{"formula": "unsupported (-111) nanosheet comprising 6 cationic layers of m-Hf0.5Zr0.5O2 (P21/c)", "case": "Ba-doped on Hf sites, 1 Ba and 1 O vacancy per 44 Å² cell, Hf and Zr alternating by plane, bare, dopants in the second cation layer", "xc": "LDA on r²SCAN+rVV10 geometries", "remark": "the same calculation in r2SCAN+rVV10 missed its lab check", "segregation energy from the film's middle (negative if favorable) [eV per Ba]": -0.387}
{"formula": "6-cation-layer rutile (P42/mnm) TiO2(110) slab in vacuum", "case": "2×1 cell, bare, 1 Ba on Ti sites and 1 O vacancy per 38 Å² cell, dopants in the outermost cation layer", "xc": "r²SCAN+rVV10", "remark": "this method missed its lab check", "segregation energy from the film's middle (negative if favorable) [eV per Ba]": -1.526}
{"formula": "a free-standing (-111) film of 6 cation layers cut from monoclinic (P21/c) ZrO2", "case": "bare, doped with 1 Ba for Zr and 1 O vacancy per 44 Å² cell, dopants in the second cation layer", "xc": "r²SCAN+rVV10", "remark": "this method missed its lab check", "segregation energy from the film's middle (negative if favorable) [eV per Ba]": -0.346}